First-principles data

GaCrVO4Cl (P-1) / r2SCAN+U / shear modulus of elasticity 52 GPa / E 132 GPa
Nd2YIn3O9 (neodymium yttrium indium oxide) (P6_3cm) / r2SCAN+rVV10 / shear modulus of elasticity 61 GPa / E 161 GPa
Zn3TiVN5 (zinc titanium vanadium nitride) (P2_1) / r²SCAN / shear modulus of elasticity 65 GPa / E 172 GPa
Zr5NbN5H2 (R3m) / r²SCAN / shear modulus of elasticity 119 GPa / E 306 GPa
LiGaGe2P4 (I-42m) / r2SCAN+rVV10 / shear modulus of elasticity 43 GPa / E 107 GPa
Sn2OIF (Ama2) / r²SCAN / shear modulus of elasticity 15 GPa / E 35 GPa
RuO2 (Pa-3) / r²SCAN / shear modulus of elasticity 160 GPa / E 399 GPa
La2Ti2O7 pyrochlore / r²SCAN / shear modulus of elasticity 94 GPa / E 243 GPa
CdAl2S4 (Pc) / r²SCAN / shear modulus of elasticity 23 GPa / E 57 GPa
MgZn4O5 (magnesium zinc oxide) (Imm2) / r²SCAN / shear modulus of elasticity 43 GPa / E 117 GPa
La2SnTe (lanthanum tin telluride) (P4/mmm) / r²SCAN / shear modulus of elasticity 28 GPa / E 71 GPa
HfGeBr4Cl2 (P1) / r²SCAN / shear modulus of elasticity 4 GPa / E 11 GPa